PBE run on ilmenite-type cadmium metastannate(0001) surface, film 14.8 angstroms in thickness finished: theoretical band gap = 1.6 eV; vs expt.: bulk CdSnO3 (ilmenite, R-3): band gap = 3.07 eV
PBE run on yuanjiangite (AuSn) finished: theoretical band gap = 0.0 eV; vs expt.: band gap = 0 eV (B8_1, a metal, no gap)
HSE06 run on ordered In0.5Al0.5P (space group R3m, No. 160) finished: theoretical band gap = 1.9 eV; vs expt.: In0.5Al0.5P (alloy, F-43m): smallest direct gap = 2.61 eV (film, 6e+17 carriers per cm³, p-type cladding layer in laser structure, photoreflectance)
PBEsol run on chalcopyrite copper indium sulfide(110) surface, film 7.8 angstroms in thickness finished: theoretical band gap = 0.7 eV; vs expt.: bulk CuInS2 (chalcopyrite, I-42d): band gap = 1.55 eV (direct)
PBE0 run on Ga2Al2SbAs3 (space group R3m) finished: theoretical band gap = 1.1 eV
rSCAN run on Sc3C2F (space group P-3m1) finished: theoretical band gap = 0.6 eV
PBE+D3(BJ) run on Al3In2BN6 (space group P1, No. 1) finished: theoretical band gap = 2.4 eV
WC run on GeSi5(11-20) surface (space group P3m1, No. 156), film thickness: 5.9 Å, termination: H finished: theoretical band gap = 1.4 eV